Calculated properties

Task: estimate the r²SCAN+rVV10 result for rutile TiO₂ with 2 Ti replaced by Al and 1 oxygen vacancy in a supercell of 8 formula units (film orientation: (101), strain: 50% of that for lattice match to MoO₂, configuration: lowest-energy found, space group: P1, axes: ideal rutile) (remark: not checked against measurements; the film keeps a shear from its dopants' order).
Answer: lattice constant a 4.563 Å, lattice constant b 4.692 Å and lattice constant c 2.933 Å

Q: What does PBE0-D3(BJ)/SMD//B3LYP-D4 give for HCl-mediated Al–Sb bond scission in the AlSb model cluster Al(OH)₂(H₂O)-SbH₂ in water (1 M pre-complexed etchant, +3 explicit H2O, new metal-ligand bond forms first) (remark: this method missed its lab check; includes the metal's uptake of water; the metal may hold too few waters)?
A: The Gibbs energy of the reactant complex relative to the separated reactants (25 °C) is -23.9 kJ/mol, the Gibbs energy of the second transition state relative to the separated reactants (Al-Sb breaks, 25 °C) is 11.8 kJ/mol, the Gibbs energy of the second intermediate relative to the separated reactants (with the bond broken and a new group other than water on the metal, 25 °C) is -14.8 kJ/mol and the Gibbs energy of the third transition state relative to the separated reactants (H transfer, 25 °C) is -7.0 kJ/mol.

Task: estimate the HSE06-D3(BJ)//r²SCAN+rVV10 with a CCSD(T) cluster correction result for the etch step (*O)3Si(OH) + HF(g) + H2O(g) → (*O)2SiF(OH) + *OH + H2O(g) (HF breaking the Si-O back bond, with H2O as the proton's relay) on amorphous SiO₂ terminated by -OSi(CH₃)₃ at 2.1 nm⁻² and -OH at 2.1 nm⁻² (surface Si with pre-reaction bonds to O of 1.60, 1.61, 1.62 and 1.65 Å, of which the 1.61 Å one breaks, lateral cell area 1.45 nm²) (remark: not checked against measurements; one patch of a glass that a learned potential made; one site of one small amorphous model).
Answer: co-adsorption energy of both molecules before reaction (negative if bound) -0.99 eV and reaction energy (from the separated reactants to the separated products) 0.87 eV

Task: estimate the PBEsol on r²SCAN+rVV10 geometries result for a perovskite SrZrO₃ supercell of 8 formula units with 1 O replaced by N and another 1 by F (zero-stress geometry in P1, lowest-energy atomic arrangement found, axes chosen so that a_pc ≤ b_pc ≤ c_pc) (remark: not checked against measurements).
Answer: mean Born effective charge of F along a -1.25 e, mean Born effective charge of F along b -1.28 e and mean Born effective charge of F along c -2.77 e

Q: What does r²SCAN+rVV10 give for the ligand transfer O* + COF2 → O-COF* + F*, which hands F to a top Y atom (originally bonded to 5 O) on bare bixbyite Y2O3(111) (1.94 nm² cell) (remark: the saddle covers only a later part of the step)?
A: The zero-point correction to the activation barrier (from the adsorbed state) is -0.02 eV and the zero-point correction to the transition-state energy (relative to the separated reactants) is 0.02 eV.

Q: What does DFT (r2SCAN) give for a defect pair of a substitutional carbon impurity at the arsenic site and a substitutional carbon impurity at the arsenic site in cubic BAs [F4̄3m] (charge 0, Cs symmetry, local vibrational mode: the highest of 12 found about its light atoms, mainly a stretch of B-C) (remark: the structure may be metastable in r2SCAN; a nearby empty level may soften the modes too much; further local modes may be missing)?
A: The harmonic wavenumber is 948 cm-1, the harmonic wavenumber (64-site cell, one k-point) is 924 cm-1, the harmonic wavenumber (¹³C in place of ¹²C at both of the defect's C) is 928 cm-1 and the harmonic wavenumber (¹⁰B in place of ¹¹B at a B 1.59 Å from the defect's C) is 968 cm-1.

Task: estimate the DFT (PBEsol) result for the band of the Hf-Cl stretch of Cl bonded to Hf (one mode per cell) at the reacting site before the step O-HfCl3* + H2O → O-HfCl2(OH)* + HCl (earlier: HfCl4 binds at O-H and loses Cl as HCl) on hydroxylated m-ZrO₂(1̄11) surface at a bridging OH coverage of 4.5 nm⁻² (cell area 1.3 nm²).
Answer: mean length of the stretching bonds 2.380 Å

Task: estimate the r²SCAN+rVV10 result for Zn/Ru(0001) (single adatom, B step, triangular microfacet) (remark: this method missed its lab check on metal adatoms; the slab's magnetism may be an artefact).
Answer: adsorption energy at the step's foot, from the free atom (negative if bound) -2.579 eV

Q: What does rev-vdW-DF2 give for an ordered monolayer of the carboxylic acid C11H5F17O2 (R-COOH → RCOO* + ½ H2, R = 1H,1H,2H,2H-perfluorodecyl) on pristine Ta-terminated θ-TaN (0001) surface (molecular coverage 2.69 nm⁻², 1 per periodic cell) (remark: this kind of calculation missed its lab check; a carboxylate has bent over, and binds through its carbon too)?
A: The monolayer thickness (from the uncoated surface's top atom to the molecules', not counting H) is 11.6 Å.

Task: estimate the harmonic transition-state theory on optB88-vdW//rev-vdW-DF2 result for SiHCl₃(ads) → SiCl₃(ads) + H(ads) on Si-terminated Mo₃Si(110), N(CH₃)₂-precovered at 3.7 nm⁻² (surface cell area 1.35 nm²) (remark: the same calculation in rev-vdW-DF2 missed its lab check on clean surfaces' barriers; the layer rearranges into a higher form than its reference, and a lower one may exist; the search may have missed a lower arrangement of the layer; may be too fast, as any rise to the separated fragments isn't counted).
Answer: log10 of the forward rate constant in s⁻¹ (200 °C) 6.4, log10 of the forward rate constant in s⁻¹ (300 °C) 7.4 and log10 of the forward rate constant in s⁻¹ (400 °C) 8.0

Q: What does HSE06-D3(BJ)//r²SCAN+rVV10 give for the reaction Pd(PEt3)* + 2 Cl* → Pd vacancy + PdCl2(PEt3)(g) at a top Pd atom (originally bonded to 4 Cl) on (110) face of alpha-PdCl₂ (1.55 nm² surface cell) (remark: not checked against measurements)?
A: The desorption energy of the etch product is 3.83 eV.

Q: What does rev-vdW-DF2 give for bond scission in adsorbed CH₃CH(CH₃)N yielding CH₃C(CH₃)N* + H* on the Ni/Si termination of NiSi(010) (Miller indices for b < a < c) (remark: not checked against measurements)?
A: The reaction energy (each species adsorbed separately) is 0.19 eV.

Q: What does PBEsol on rescaled r²SCAN geometries give for a free-standing (111) nanofilm (thickness 0.87 nm) of TiSi₂ [Fddd] (a the shortest and c the longest lattice parameter, 14-atomic-layer film, Si-terminated top and bottom by a cut 0.28 Å above the next Si layer, N coverage of 4.4 atoms/nm² as an ordered layer on the top face, temperature 300 K, transport direction [101̄]) (remark: not checked against measurements)?
A: The ballistic conductance per width is 3.97 G₀/nm, the ballistic conductance per cross-sectional area is 0.356 ×10¹⁵ S/m², the ratio to the bulk's ballistic conductance per area is 0.608 and the ratio to the bulk's conductivity (at the same constant relaxation time) is 0.239.

Task: estimate the r²SCAN+rVV10 result for the band of the bend of OH bonded to Ga and In (the 3rd highest in wavenumber of 3 such; 2 modes per cell) at the reacting site before the step O-H* + AlMe3 → O-AlMe2* + CH4 on amorphous InGaZnO₄ surface with 6.9 OH groups per nm² (cell area 1.2 nm²) (remark: not checked against measurements; one small patch, and a learned potential made the glass).
Answer: infrared intensity (per cell, field normal to the surface) 9.9 km/mol

Task: estimate the DFT (r2SCAN) result for molybdenum diffusion by exchange with a vacancy in RuSi [Pm3̄m] (on the Si sublattice, in a pair with one Si vacancy).
Answer: Bader charge of Mo (in the lowest state) 0.98 e, magnetic moment of Mo (in the lowest state) 0 μB, relaxation volume (in the lowest state) 0.4 Å³, shortest Mo-Ru distance (in the lowest state) 2.54 Å and shortest Mo-Si distance (in the lowest state) 2.90 Å

Q: What does r²SCAN+rVV10 give for an adsorbed W monomer on Ag(111) stretched biaxially by 3%?
A: The distance to the nearest Ag atom (at its lowest site) is 2.74 Å, the height above the clean surface's outermost atom (at its lowest site) is 2.06 Å, the Bader charge (at its lowest site) is 0.23 e, the magnitude of its Hirshfeld spin moment (at its lowest site) is 4.33 μB and the energy in the hcp hollow less that in the fcc hollow is 0.015 eV.

Task: estimate the RPBE ΔSCF on r²SCAN+rVV10 geometries result for an N atom (bonded to 2 C and Mo, and to Mo of the surface; one of 3 alike) of intact adsorbed Mo(NMe2)4 on clean Mo(110) (at a coverage of 0.89/nm²) (remark: its lab check passed, but had no case like this; partly dissociated, with a bond stretched by over 18%).
Answer: core-level N 1s binding energy (from the Fermi level, calibrated to one measured line) 398.50 eV

Task: estimate the DFT (PBEsol) result for a Pd monomer on Al(111) (remark: the same calculation in r2SCAN+rVV10 missed its lab check on barriers).
Answer: hopping diffusion barrier in the easiest direction 0.036 eV

Task: estimate the hybrid DFT (HSE06) result for Cu_Ga near the a-Al₂O₃/a-InGaZnO₄ interface (d = 0.5 Å from interface 2 into a-InGaZnO₄, local coordination 5 × O) (remark: one site in one model).
Answer: net spin moment (charge state 0) 0.00 μB, length of the Cu atom's shortest bond, to O (charge state 0) 1.776 Å and intrinsic atomic orbital (IAO) charge of the Cu atom (charge state 0) 1.42 e

Task: estimate the PBEsol ΔSCF on r²SCAN+rVV10 geometries result for a C atom (in C8H13Pt; bonded to H and 2 C; one of 2 alike) of reacted Pt(MeCp)Me3 (split into C8H13Pt (on Ga and N) and CH3 (on Ga)) on bare GaN(10-10) (coverage 1.01 per nm²) (remark: not checked against measurements; other products may be lower).
Answer: core-level C 1s binding-energy shift (relative to C bonded to H, 2 C and Pt in gaseous Pt(MeCp)Me3, a mean over 4 such atoms) -0.42 eV

Q: What does HSE06 ΔSCF on r²SCAN+rVV10 geometries give for a surface O atom (bonded to 2 Hf, and to C of the adsorbate; 0.1 Å below the adsorbate-free surface's top heavy atom) beside reacted hexafluorobutadiene (turned into C4HF6 (with H from the slab, on Hf and O)) on hydroxylated (001) surface of monoclinic HfO₂ with 7.6 bridging OH groups per nm² (at a coverage of 0.95/nm²) (remark: its lab check passed, but had no case like this; other products may be lower)?
A: The core-level O 1s binding energy (from the vacuum level of the adsorbate-free surface, calibrated to one measured line) is 537.94 eV and the core-level O 1s binding-energy shift (relative to the substrate's own line) is 2.63 eV.

Task: estimate the DFT (r2SCAN) result for a Ga atom (with a share of the trapped electrons; neighbours O at 1.98, 1.98 and 2.12 Å; nearest metal Ga at 3.11 Å; 2.49 Å from the defect) at interstitial H (charge -1; as a hydroxyl; nearest metals Zn at 2.5 Å, Ga at 2.5 Å, Zn at 2.6 Å, Ga at 2.7 Å and Zn at 2.8 Å) in amorphous Ga-Zn mixed oxide with a molar Ga-to-Zn ratio of 1:2 (remark: such values missed their lab check; a learned potential made the glass; it may ionize in a larger cell; metals trap two of the electrons, and in HSE06 such forms are almost never as stable as charge +1; the sign means little, as η is near 1).
Answer: quadrupole coupling C_Q of ⁷¹Ga 19.8 MHz and field-gradient asymmetry η 0.97

Task: estimate the r²SCAN+rVV10 result for a free-standing rock-salt (Fm-3m) MgO(100) slab with 7 cation layers (bare 3×3 supercell of 79 Å² with 1 Be substituting for Mg, dopants in cation layer 2 from the surface) (remark: not checked against measurements).
Answer: mean change on doping in the bond vectors of cation layer 1 (counted from the face near the dopants) 0.06 Å, mean change on doping in the bond vectors of cation layer 2 (counted from the face near the dopants) 0.12 Å, mean change on doping in the bond vectors of cation layer 3 (counted from the face near the dopants) 0.04 Å, mean change on doping in the bond vectors of cation layer 4 (counted from the face near the dopants) 0.01 Å, mean change on doping in the bond vectors of cation layer 5 (counted from the face near the dopants) 0.00 Å and mean change on doping in the bond vectors of cation layer 6 (counted from the face near the dopants) 0.00 Å

Q: What does HSE06//r²SCAN+rVV10 give for the initially bare β-Si₃N₄(101̄0) surface after substitution of 3 Br for each of 1.5 N atoms per nm² (1.32 nm² surface cell) (remark: a rebuilt layer, which a real surface needn't reach)?
A: The shift of the vacuum level from the unmodified surface (against the potential deep in the slab) is -0.09 eV.

Task: estimate the HSE06-D3(BJ) on r²SCAN+rVV10 geometries result for an isolated H atom on suspended monolayer h-BN with one N monovacancy (where it lands from below, the relaxed defect's two sides differing and one being called the upper).
Answer: theoretical gap between the filled and empty levels at Γ (in a periodic sheet of 71 atoms) 4.95 eV

Q: What does ωB97M-V//r²SCAN+rVV10 give for the reaction Al* + 3 F* + 2 CF3COOH(g) → Al vacancy + AlF(CF3COO)2(g) + 2 HF(g) at a top Al atom (originally bonded to 6 F) on α-AlF₃(011̄2), six-coordinated site (1.92 nm² surface cell) (remark: r2SCAN+rVV10 missed its lab check on which materials etch)?
A: The overall reaction energy per atom removed is 5.47 eV.

Q: What does hybrid DFT (HSE06) give for V_C close to the interface between nitrided SiO₂ and the polar faces of 4H-SiC (1.3 Å into the 4H-SiC from interface 1, the Si face, (0001), of 4H-SiC against nitrided SiO2, at a site bonded to 4 Si) (remark: one site in one model; this method missed its lab check; includes rebonding)?
A: The vertical level above valence band of 4H-SiC (charge -2 to -1) is 2.26 eV, the relaxation energy after the vertical transition (charge -2 to -1) is 0.86 eV and the mass-weighted displacement ΔQ between the charge states (-1/-2) is 3.8 amu^½ Å.

Q: What does rev-vdW-DF2 give for the reaction Ir(C2H4)2(Cp)* + O* → Ir(cyclo[CCHCHCHCH])(C2H4)2* + OH* on Ir(111) precovered with 7.4 O per nm² (surface cell area 1.61 nm²)?
A: The C-H distance in the transition state (breaking bond) is 1.34 Å, the H-O distance in the transition state (forming bond) is 1.44 Å, the magnitude of the transition state's imaginary frequency (rigid slab) is 955 cm-1, the net Bader charge on the adsorbate in the transition state is -0.23 e and the zero-point correction to the forward barrier is -0.14 eV.

Task: estimate the ωB97M-V/SMD//B3LYP-D4 result for Si-N bond scission by aqueous H₃PO₄ in SiF₃-NHSi(NH₂)₃ (a model cluster for Si3N4) (3 extra explicit H2O, [etchant] = 1 M, associative pathway) (remark: this method missed its lab check; ωB97M-V's Si-N barriers are far below those from measured etch rates).
Answer: gas-phase electronic part of the Gibbs energy barrier at 25 °C 38.1 kJ/mol, continuum solvation part of the Gibbs energy barrier at 25 °C 5.4 kJ/mol, zero-point part of the Gibbs energy barrier at 25 °C -11.1 kJ/mol, thermal enthalpy part of the Gibbs energy barrier at 25 °C -2.7 kJ/mol and entropic (-TΔS) part of the Gibbs energy barrier at 25 °C 6.2 kJ/mol

Q: What does DFT (r2SCAN) give for an O vacancy near the SiO₂/Al₀.₂₅Ga₀.₇₅N interface, polar faces of Al₀.₂₅Ga₀.₇₅N (interface 2, Al₀.₂₅Ga₀.₇₅N (0001̄) (N face)/amorphous SiO₂, d = 5.8 Å into the SiO₂, site bonded to 2 Si atoms) (remark: one site in one model; shallow levels aren't counted; a nearby site is lower; a lower state of another sort isn't counted)?
A: The stable charge with the Fermi level at the VBM of Al0.25Ga0.75N is 2 e and the stable charge with the Fermi level at the CBM of Al0.25Ga0.75N is 0.00 e.

Q: What does r²SCAN ΔSCF on r²SCAN+rVV10 geometries give for an O atom (bonded to H and C, and to Ru of the surface) of intact adsorbed phenol on clean RuAl(110) (at a coverage of 1.00/nm²) (remark: not checked against measurements)?
A: The core-level O 1s binding-energy shift (relative to O bonded to H and C in gaseous phenol, after adding the adsorbate-free surface's work function) is -1.11 eV, the initial-state part of the O 1s shift (relative to O bonded to H and C in gaseous phenol, after adding the adsorbate-free surface's work function) is 1.93 eV and the final-state (screening) part of the O 1s shift (relative to O bonded to H and C in gaseous phenol, after adding the adsorbate-free surface's work function) is -3.04 eV.

Q: What does PBE0-D3(BJ)/SMD//B3LYP-D4 give for aqueous-phase Si–Ge bond scission by HF + H₃O⁺ in the SiGe model cluster SiH₃-GeH₃ (with 3 extra waters treated explicitly, 1 mol L⁻¹ preassembled etchant, via an associative path other than the lowest path identified) (remark: this method missed its lab check; ωB97M-V's barriers for Ge and SiGe are far above those from measured etch rates)?
A: The Gibbs energy barrier at 25 °C (largest rise from the reactants or any minimum reached first) is 128.8 kJ/mol.